Calculated properties

Task: estimate the r2SCAN+rVV10 result for Pt(MeCp)Me3 adsorbed on hydroxylated α-Al2O3(0001), with 15.3 bridging OH per nm² (coverage 0.73 per nm², intact).
Answer: surface preparation energy (distortion to the adsorption geometry) 0.02 eV, distortion energy of the adsorbate, E_dist,ads 0.04 eV, adsorbate-slab interaction energy, excluding deformation energies -0.82 eV and non-local van der Waals contribution to the adsorption energy -0.49 eV

Q: What does r2SCAN+rVV10 give for an unsupported 8-cation-layer ZrO2 (112) slab cleaved from the tetragonal P42/nmc phase (indexed on a 3.6 × 3.6 × 5.2 Å cell, with 3 H2O taken up on each face per 37 Å² cell) (remark: not checked against measurements)?
A: The bulk energy of the parent phase with respect to monoclinic P21/c bulk is 60.9 meV per cation.